Computed values

tetragonal Co$_4$Au (I4/m, no. 87), non-spin-polarized
functional: HISS
density of states within about 0.4 eV of the Fermi level: 0.592 states/eV per atom

Co3RuNi4Si4 (P-1), -2% biaxial strain in the (100) plane
functional: HSE06
density of states within about 0.4 eV of the Fermi level: 0.482 states/eV per atom

tetragonal Ti$_3$Ru$_2$Cu (P4/mmm, no. 123)
functional: MVS
density of states within about 0.4 eV of the Fermi level: 0.652 states/eV per atom

rock-salt ScBi (Fm-3m, no. 225)
functional: HISS
density of states within about 0.4 eV of the Fermi level: 0.108 states/eV per atom

trigonal Ni$_5$AgIn$_9$ (P31m, no. 157)
functional: BEEF-vdW
density of states within about 0.4 eV of the Fermi level: 0.309 states/eV per atom

triclinic Bi$_9$Se$_4$S$_2$ (P-1, no. 2)
functional: r2SCAN+rVV10
density of states within about 0.4 eV of the Fermi level: 0.368 states/eV per atom

trigonal ordered VMoSe$_{0.5}$Te$_{3.5}$ (P3m1, no. 156), fixed W$_2$Mo$_2$SeTe$_7$ cell
functional: rev-vdW-DF2
density of states within about 0.4 eV of the Fermi level: 0.441 states/eV per atom
spin polarisation near the Fermi level: -4.26 %
largest spin moment on one atom: 0.840 μB

lacunar spinel Ti$_4$GaS$_8$
functional: LAK
density of states within about 0.4 eV of the Fermi level: 0.647 states/eV per atom

monoclinic La$_5$YSb$_6$ (C2/m, no. 12)
functional: PBEsol
density of states within about 0.4 eV of the Fermi level: 0.210 states/eV per atom

monoclinic TaTiNbW$_4$Cr (Cm, no. 8)
functional: HSE06
density of states within about 0.4 eV of the Fermi level: 0.691 states/eV per atom

orthorhombic InB$_7$N$_8$ (Imm2, no. 44)
functional: r2SCAN+D3(BJ)
density of states within about 0.4 eV of the Fermi level: 0.039 states/eV per atom

trigonal ordered Ta$_{0.5}$Nb$_{0.5}$WCo$_4$ (P3m1, no. 156), -4.5% [1-100] uniaxial strain, lateral dimensions fixed
functional: WC
density of states within about 0.4 eV of the Fermi level: 1.406 states/eV per atom

AuCu3-type YTl3 (Pm-3m), on the lattice of UTl3
functional: r2SCAN+SOC
density of states within about 0.4 eV of the Fermi level: 0.478 states/eV per atom

triclinic Sc$_2$Al$_3$SiGe (P-1, no. 2)
functional: PBEsol
density of states within about 0.4 eV of the Fermi level: 0.305 states/eV per atom

monoclinic MnPt$_2$Pd$_8$ (C2/m, no. 12), non-spin-polarized
functional: HSE06
density of states within about 0.4 eV of the Fermi level: 0.830 states/eV per atom

Ta3NbFe4Co4Ga4 (P-43m), -3% biaxial strain in the (111) plane
functional: PBEsol
density of states within about 0.4 eV of the Fermi level: 0.608 states/eV per atom
spin polarisation near the Fermi level: 46.93 %
largest spin moment on one atom: 0.567 μB
mean in-plane stress, positive in tension: -13.99 GPa